1. hexagonal Ca2Cu2AsSb(11-20) (P-6m2, #187), 8.6 Å thick film: DFT (r2SCAN) nearest-neighbor distance averaged over all atoms 2.587 Å, height difference between the highest and lowest nuclei in the film 7.087 Å, minimum interatomic distance 2.347 Å
2. tetragonal CaBi2F8(101) (I4/mmm, #139), 10.0 Å thick film: hybrid DFT (HSE06) nearest-neighbor distance averaged over all atoms 2.199 Å, height difference between the highest and lowest nuclei in the film 8.583 Å, minimum interatomic distance 2.121 Å
3. YNb2O6 (C2/m), (010) surface, 7.6 Å film: DFT (r2SCAN) nearest-neighbor distance averaged over all atoms 1.944 Å, height difference between the highest and lowest nuclei in the film 6.132 Å, minimum interatomic distance 1.801 Å
4. triclinic In6HgTe4(110) (P-1, #2), 8.1 Å thick film: DFT (r2SCAN) nearest-neighbor distance averaged over all atoms 2.936 Å, height difference between the highest and lowest nuclei in the film 7.683 Å, minimum interatomic distance 2.784 Å
5. orthorhombic SrCa2Au(010) (Pnma, #62), 5.0 Å thick film: DFT (r2SCAN) nearest-neighbor distance averaged over all atoms 3.022 Å, height difference between the highest and lowest nuclei in the film 3.634 Å, minimum interatomic distance 2.945 Å
6. MgYAuCu (F-43m), (110) surface, 7.1 Å film: DFT (r2SCAN) nearest-neighbor distance averaged over all atoms 2.827 Å, height difference between the highest and lowest nuclei in the film 4.900 Å, minimum interatomic distance 2.759 Å
7. SrIr2Si2, slab cut parallel to the (100) plane, ~8 Å thick, indexed on the ordered crystal's axes, outermost Ir replaced by Co: DFT-PBEsol nearest-neighbor distance averaged over all atoms 2.505 Å, thickness t measured between outermost atomic centres 6.511 Å, nearest-neighbour distance from a substitution site to the rest of the slab 2.271 Å
8. rhombohedral SrMgPd2(11-20) (R-3m, #166), 13.5 Å thick film: DFT (r2SCAN) nearest-neighbor distance averaged over all atoms 2.757 Å, height difference between the highest and lowest nuclei in the film 11.33 Å, minimum interatomic distance 2.611 Å
9. cubic SrCaSn(110) (F-43m, #216), 10.9 Å thick film: hybrid DFT (HSE06) nearest-neighbor distance averaged over all atoms 3.280 Å, height difference between the highest and lowest nuclei in the film 8.499 Å, minimum interatomic distance 3.219 Å
10. Sc6Te2Se (C2/m), (010) surface, 5.7 Å film: DFT (r2SCAN) nearest-neighbor distance averaged over all atoms 2.770 Å, height difference between the highest and lowest nuclei in the film 4.243 Å, minimum interatomic distance 2.564 Å
11. hexagonal ZrCu3(0001) (P6_3/mmc, #194), 8.4 Å thick film: DFT (r2SCAN) nearest-neighbor distance averaged over all atoms 2.572 Å, height difference between the highest and lowest nuclei in the film 6.233 Å, minimum interatomic distance 2.516 Å
12. orthorhombic Ba3Cu2O5(010) (Immm, #71), 8.1 Å thick film: DFT (r2SCAN) nearest-neighbor distance averaged over all atoms 2.104 Å, height difference between the highest and lowest nuclei in the film 6.904 Å, minimum interatomic distance 1.822 Å